ScNa2F5 (Cmcm); r2SCAN; electron DOS effective mass 16 m0; conduction band effective density of states N_c at room temperature 1.5e+21 per cm³; energy offset of the second conduction band from the first 0.00 eV; hole effective mass m_p* 8.6 m0; hole DOS mass m_dh 9.6 m0; effective valence band density of states (300 K) 7.5e+20 per cm³
ordered Ba0.75Ca0.25S (P4/mmm); r2SCAN+rVV10; electron DOS effective mass 0.70 m0; conduction band effective density of states N_c at room temperature 1.5e+19 per cm³; energy offset of the second conduction band from the first 0.00 eV; hole effective mass m_p* 0.91 m0; hole DOS mass m_dh 3.0 m0; effective valence band density of states (300 K) 1.3e+20 per cm³
In2VTe4 (P-3m1); r2SCAN+rVV10; electron DOS effective mass 0.81 m0; conduction band effective density of states N_c at room temperature 1.8e+19 per cm³; E(next same-spin CB) − E(lowest CB) 0.02 eV; hole effective mass m_p* 4.3 m0; hole DOS mass m_dh 10 m0; effective valence band density of states (300 K) 8e+20 per cm³
MoZnNaF6 (P-31c); r2SCAN+U; electron DOS effective mass 0.63 m0; conduction band effective density of states N_c at room temperature 1.3e+19 per cm³; E(next same-spin CB) − E(lowest CB) 0.75 eV; hole DOS mass m_dh 23 m0; effective valence band density of states (300 K) 2.8e+21 per cm³; separation of the two highest valence bands in the VBM spin channel 0.00 eV
Rb2Mg5As4 (Cmcm); r2SCAN+rVV10; electron DOS effective mass 0.15 m0; conduction band effective density of states N_c at room temperature 1.5e+18 per cm³; energy offset of the second conduction band from the first 0.68 eV; hole effective mass m_p* 0.81 m0; hole DOS mass m_dh 2.9 m0; effective valence band density of states (300 K) 1.2e+20 per cm³
VCaAs2O7 (P2_1/c); r2SCAN+U; electron DOS effective mass 9.2 m0; conduction band effective density of states N_c at room temperature 7e+20 per cm³; E(next same-spin CB) − E(lowest CB) 0.00 eV; hole effective mass m_p* 13 m0; hole DOS mass m_dh 9.1 m0; effective valence band density of states (300 K) 6.9e+20 per cm³
TaSbO4 (Pnna); r2SCAN; electron DOS effective mass 3.2 m0; conduction band effective density of states N_c at room temperature 1.4e+20 per cm³; energy offset of the second conduction band from the first 0.00 eV; hole effective mass m_p* 3.0 m0; hole DOS mass m_dh 5.2 m0; effective valence band density of states (300 K) 3e+20 per cm³
Zn3MnO4 (I-42m); r2SCAN+U; electron DOS effective mass 0.21 m0; conduction band effective density of states N_c at room temperature 2.4e+18 per cm³; E(next same-spin CB) − E(lowest CB) 3.61 eV; hole effective mass m_p* 2.1 m0; hole DOS mass m_dh 4.5 m0; effective valence band density of states (300 K) 2.4e+20 per cm³
TiMg2CeN4 (Pmn2_1); r2SCAN; electron DOS effective mass 13 m0; conduction band effective density of states N_c at room temperature 1.1e+21 per cm³; energy offset of the second conduction band from the first 0.00 eV; hole effective mass m_p* 1.1 m0; hole DOS mass m_dh 2.2 m0; effective valence band density of states (300 K) 7.9e+19 per cm³
Ba2SiPo2S2 (P21/m); r2SCAN+rVV10; electron DOS effective mass 0.55 m0; conduction band effective density of states N_c at room temperature 1e+19 per cm³; energy offset of the second conduction band from the first 0.48 eV; hole effective mass m_p* 0.54 m0; hole DOS mass m_dh 0.67 m0; effective valence band density of states (300 K) 1.4e+19 per cm³
C4H6O3S2 (P2_1/c); r2SCAN+rVV10; electron DOS effective mass 14 m0; conduction band effective density of states N_c at room temperature 1.3e+21 per cm³; energy offset of the second conduction band from the first 0.00 eV; hole effective mass m_p* 6.1 m0; hole DOS mass m_dh 5.3 m0; effective valence band density of states (300 K) 3.1e+20 per cm³
Sn2BaTe3 (C2/c); r2SCAN+rVV10; electron DOS effective mass 1.4 m0; conduction band effective density of states N_c at room temperature 4e+19 per cm³; energy offset of the second conduction band from the first 0.11 eV; hole effective mass m_p* 0.37 m0; hole DOS mass m_dh 0.53 m0; effective valence band density of states (300 K) 9.8e+18 per cm³
InPb2NaCl8 (P2/m); r2SCAN+rVV10; electron DOS effective mass 3.2 m0; conduction band effective density of states N_c at room temperature 1.5e+20 per cm³; energy offset of the second conduction band from the first 1.19 eV; hole effective mass m_p* 1.0 m0; hole DOS mass m_dh 1.3 m0; effective valence band density of states (300 K) 3.8e+19 per cm³
HgCrSe2O8 (C2/m); r2SCAN; electron DOS effective mass 3.9 m0; conduction band effective density of states N_c at room temperature 1.9e+20 per cm³; E(next same-spin CB) − E(lowest CB) 1.24 eV; hole effective mass m_p* 2.5 m0; hole DOS mass m_dh 3.5 m0; effective valence band density of states (300 K) 1.7e+20 per cm³
IrSiS (P21/c); r2SCAN; electron DOS effective mass 2.4 m0; conduction band effective density of states N_c at room temperature 9.4e+19 per cm³; energy offset of the second conduction band from the first 0.12 eV; hole effective mass m_p* 0.42 m0; hole DOS mass m_dh 1.1 m0; effective valence band density of states (300 K) 2.8e+19 per cm³
Rb2PaF6 (P42/mnm); r2SCAN; electron DOS effective mass 0.46 m0; conduction band effective density of states N_c at room temperature 7.8e+18 per cm³; E(next same-spin CB) − E(lowest CB) 0.18 eV; E_CBM(opposite spin) − E_CBM 0.05 eV; hole DOS mass m_dh 23 m0; effective valence band density of states (300 K) 2.9e+21 per cm³
C18H20Cd2N10O12 (P-1); r2SCAN+rVV10; electron DOS effective mass 19 m0; conduction band effective density of states N_c at room temperature 2.1e+21 per cm³; energy offset of the second conduction band from the first 0.03 eV; hole effective mass m_p* 5.8 m0; hole DOS mass m_dh 7.8 m0; effective valence band density of states (300 K) 5.5e+20 per cm³
NaBa3US6 (R-3c); r2SCAN+rVV10; electron DOS effective mass 8.2 m0; conduction band effective density of states N_c at room temperature 5.8e+20 per cm³; E(next same-spin CB) − E(lowest CB) 0.00 eV; hole DOS mass m_dh 25 m0; effective valence band density of states (300 K) 3.1e+21 per cm³; separation of the two highest valence bands in the VBM spin channel 0.47 eV
Be2CsCl5 (C2); r2SCAN+rVV10; electron DOS effective mass 0.54 m0; conduction band effective density of states N_c at room temperature 1e+19 per cm³; energy offset of the second conduction band from the first 0.48 eV; hole effective mass m_p* 7.9 m0; hole DOS mass m_dh 15 m0; effective valence band density of states (300 K) 1.5e+21 per cm³
In2UBr4Cl2 (C2/m); r2SCAN+U; electron DOS effective mass 9.4 m0; conduction band effective density of states N_c at room temperature 7.2e+20 per cm³; E(next same-spin CB) − E(lowest CB) 0.01 eV; E_CBM(opposite spin) − E_CBM 0.93 eV; hole effective mass m_p* 4.5 m0; hole DOS mass m_dh 2.9 m0
PuYRa2O6 (Fm-3m); r2SCAN; electron DOS effective mass 21 m0; conduction band effective density of states N_c at room temperature 2.4e+21 per cm³; E(next same-spin CB) − E(lowest CB) 0.24 eV; hole effective mass m_p* 9.3 m0; hole DOS mass m_dh 6.1 m0; effective valence band density of states (300 K) 3.8e+20 per cm³
ZnLiNaP2O7 (C222_1); r2SCAN; electron DOS effective mass 0.51 m0; conduction band effective density of states N_c at room temperature 9.1e+18 per cm³; energy offset of the second conduction band from the first 2.60 eV; hole effective mass m_p* 5.8 m0; hole DOS mass m_dh 7.1 m0; effective valence band density of states (300 K) 4.7e+20 per cm³
C20H28CoNa2O26 (P-1); r2SCAN+U+rVV10; electron DOS effective mass 6.8 m0; conduction band effective density of states N_c at room temperature 4.4e+20 per cm³; E(next same-spin CB) − E(lowest CB) 0.33 eV; E_CBM(opposite spin) − E_CBM 0.00 eV; hole DOS mass m_dh 14 m0; effective valence band density of states (300 K) 1.3e+21 per cm³
C8H40N4O16P4 (P2_1/c); r2SCAN+rVV10; electron DOS effective mass 1.1 m0; conduction band effective density of states N_c at room temperature 2.7e+19 per cm³; energy offset of the second conduction band from the first 0.57 eV; hole effective mass m_p* 13 m0; hole DOS mass m_dh 18 m0; effective valence band density of states (300 K) 1.8e+21 per cm³
CdSrGeSe4 (Ama2); r2SCAN+rVV10; electron DOS effective mass 0.45 m0; conduction band effective density of states N_c at room temperature 7.7e+18 per cm³; energy offset of the second conduction band from the first 0.76 eV; hole effective mass m_p* 0.74 m0; hole DOS mass m_dh 0.90 m0; effective valence band density of states (300 K) 2.1e+19 per cm³
LiGdRhSb (F-43m); r2SCAN; electron DOS effective mass 1.5 m0; conduction band effective density of states N_c at room temperature 4.8e+19 per cm³; E(next same-spin CB) − E(lowest CB) 0.51 eV; hole effective mass m_p* 0.34 m0; hole DOS mass m_dh 1.6 m0; effective valence band density of states (300 K) 5.3e+19 per cm³
Ba2AgB2O6 (C2/m); r2SCAN; electron DOS effective mass 8.2 m0; conduction band effective density of states N_c at room temperature 5.9e+20 per cm³; E(next same-spin CB) − E(lowest CB) 3.54 eV; hole effective mass m_p* 0.89 m0; hole DOS mass m_dh 7.4 m0; effective valence band density of states (300 K) 5e+20 per cm³
YSr2NaSe4 (P2/m); r2SCAN+rVV10; electron DOS effective mass 0.68 m0; conduction band effective density of states N_c at room temperature 1.4e+19 per cm³; energy offset of the second conduction band from the first 1.73 eV; hole effective mass m_p* 0.98 m0; hole DOS mass m_dh 1.2 m0; effective valence band density of states (300 K) 3.3e+19 per cm³
BeLi4N2 (R-3m); r2SCAN; electron DOS effective mass 1.4 m0; conduction band effective density of states N_c at room temperature 4.2e+19 per cm³; energy offset of the second conduction band from the first 2.87 eV; hole effective mass m_p* 1.5 m0; hole DOS mass m_dh 3.1 m0; effective valence band density of states (300 K) 1.3e+20 per cm³
TiCa5N4F2 (Amm2); r2SCAN; electron DOS effective mass 0.70 m0; conduction band effective density of states N_c at room temperature 1.5e+19 per cm³; energy offset of the second conduction band from the first 1.26 eV; hole effective mass m_p* 4.6 m0; hole DOS mass m_dh 10 m0; effective valence band density of states (300 K) 8e+20 per cm³
C20H13IO2S (P-1); r2SCAN+rVV10; electron DOS effective mass 3.4 m0; conduction band effective density of states N_c at room temperature 1.6e+20 per cm³; energy offset of the second conduction band from the first 0.12 eV; hole effective mass m_p* 9.9 m0; hole DOS mass m_dh 11 m0; effective valence band density of states (300 K) 8.9e+20 per cm³
AuRb5H4 (C2/m); r2SCAN+rVV10; electron DOS effective mass 0.92 m0; conduction band effective density of states N_c at room temperature 2.2e+19 per cm³; energy offset of the second conduction band from the first 0.77 eV; hole effective mass m_p* 1.1 m0; hole DOS mass m_dh 2.6 m0; effective valence band density of states (300 K) 1.1e+20 per cm³